Computed values

At the rev-vdW-DF2 level, H adsorbed on the Al/Ni-terminated (110) surface of NiAl with 4.3 preadsorbed I atoms per nm² (surface cell area 0.94 nm²) shows a shortest H–Ni bond length between adsorbate and surface of 1.69 Å and a shortest H–Al bond length between adsorbate and surface of 1.90 Å.